Computed values

non-crystalline Al2O3 with 7.2 surface OH groups per square nanometer, reaction O-H* + MoCl5 → O-MoCl4* + HCl at a full inhibitor layer of methanethiol (bound by MeSH + OH* → CH3S* + H2O; 4.5 per nm²), less one molecule per cell,, 1.11 nm² cell; r2SCAN+rVV10 (remark: not checked against measurements; an unconfirmed saddle; one patch of a glass that a learned potential made; the slab has a lower form); E_TS − E(separated reactants) 0.38 eV; E_a from the adsorbed state 2.06 eV; transition-state energy difference between the inhibited and uninhibited surfaces (inhibited − uninhibited, each at its best site) 1.69 eV
amorphous InGaZnO4 generated with a cooling rate of 3 K/ps, O atom (bonded to 2 In, 1 Ga and 1 Zn; 3.86 Å from the defect) (the lower in coupling of 2 such) at interstitial H (charge +1; as a hydroxyl; nearest metals Ga at 2.3 Å, Ga at 2.4 Å, In at 2.6 Å, Ga at 3.0 Å and Ga at 3.0 Å); LAK on r2SCAN geometries (remark: such values missed their lab check; a learned potential made the glass); NQCC C_Q for ¹⁷O -2.48 MHz
non-crystalline SiO2 with 4.1 surface OH groups per square nanometer, reaction OH* + pyrrole → NC4H4* + H2O, 1.45 nm² cell, gas at 10 Pa; transition-state theory on HSE06-D3(BJ)//r2SCAN+rVV10 (remark: r2SCAN+rVV10 missed its lab check on sticking probabilities; an approximate top, which may be no true saddle; one patch of a glass that a learned potential made; the adsorbed and transition states count from slightly different forms of the surface; the slab has a lower form); log10 of the site-normalized net reaction rate in s⁻¹ at 150 °C, with competing channels neglected -9.8; log10 of the site-normalized net reaction rate in s⁻¹ at 250 °C, with competing channels neglected -8.0; log10 of the site-normalized net reaction rate in s⁻¹ at 350 °C, with competing channels neglected -6.8; log10 of the site-normalized net reaction rate in s⁻¹ at 450 °C, with competing channels neglected -5.8
adlayer of acac on Al-terminated θ-CuAl2(001), 1.46 nm² cell, acac: acetylacetonate; r2SCAN+rVV10//rev-vdW-DF2 (remark: not checked against measurements; the surface itself rearranges); mean formation energy per adsorbate at 4.1 per nm², referenced to CH4(g), H2O(g) and H2(g) 3.88 eV
cubic ruthenium aluminide in Pm-3m, No. 221, step (edge ∥ [011]) on the (100) surface (Al termination), unreconstructed, one layer high, from the vicinal (5 -1 1) surface with terraces 10.5 Å wide, lowest-energy edge termination in PBEsol at midway chemical potentials, whose least coordinated atom is Al with 6 neighbours, stoichiometric; r2SCAN+rVV10 on rescaled PBEsol geometries (remark: such dipoles came out smaller than the few measured ones); step-induced dipole moment μ per edge repeat (μ > 0 lowers the work function) -0.783 D
the reaction SiH* → H* + Si* on Ni(111); harmonic transition-state theory on RPBE//rev-vdW-DF2 (remark: the saddle is mainly another motion than the bond's breaking); log10 of the forward rate constant in s⁻¹ at 200 °C 6.9; log10 of the forward rate constant in s⁻¹ at 300 °C 8.0; log10 of the forward rate constant in s⁻¹ at 400 °C 8.8; log10 of the site-normalized backward rate constant in s⁻¹ at unit coverages, 300 °C 7.4
elementary step CH2CH* + * → CH2* + CH* on Rh(111); RPBE//rev-vdW-DF2 (remark: not checked against measurements); energy of reaction with all species adsorbed separately -0.20 eV
tetragonal CoPdP in P4/nmm, No. 129, r2SCAN structure; r2SCAN + SOC + Boltzmann transport with a constant mean free path (remark: not checked against measurements); orbital contribution to the transverse MR ratio (3-axis avg., B·λ = 100 T·nm) 2.2 %; orbital contribution to the transverse MR ratio (3-axis avg., B·λ = 1000 T·nm) 77 %; orbital Δρ/ρ (B ∥ I, three-axis average, Bℓ = 100 T nm) 1.5 %; orbital Δρ/ρ (B ∥ I, three-axis average, Bℓ = 1000 T nm) 42 %